First-principles data

## KEuPdO₃ (C2/m)
PBEsol+U results
static dielectric constant: 14

## AgNiF₃ (Cmcm)
r2SCAN+U and HSE06 results
static dielectric constant: 7

## Ba2YInSe5 (Cmc21)
r2SCAN and r2SCAN+rVV10 results
static dielectric constant: 13

## EuCl₃ (P2₁/m)
PBEsol+U results
static dielectric constant: 9

## CaMn₂O₆ (C2/m)
r2SCAN+U and HSE06 results
static dielectric constant: 15

## TlCdBr3 (Pnma)
r2SCAN and r2SCAN+rVV10 results
static dielectric constant: 14

## DySBr (Pmmn)
r2SCAN and r2SCAN+rVV10 results
static dielectric constant: 10

## KCeF₄ (Pnma)
r2SCAN+U and HSE06 results
static dielectric constant: 9

## defect chalcopyrite ZnGa₂Se₄ (I-4)
r2SCAN results
static dielectric constant: 10

## Ag₃P₁₁ (Cm)
r2SCAN results
static dielectric constant: 11

## K₂Zn₄Mn₂Si₄O₁₅ (Imm2)
r2SCAN+U and HSE06 results
static dielectric constant: 7

## P₂S₇ (P-1)
r2SCAN and r2SCAN+rVV10 results
static dielectric constant: 6

## AgCu₂VSe₄ (P-42m)
r2SCAN results
static dielectric constant: 8

## MgP₄ (P2₁/c)
r2SCAN results
static dielectric constant: 12

## BaBiCuSe₃ (P2₁/m)
r2SCAN and r2SCAN+rVV10 results
static dielectric constant: 27

## Sn(SO₄)₂·2H₂O (P2₁/c)
r2SCAN and r2SCAN+rVV10 results
static dielectric constant: 6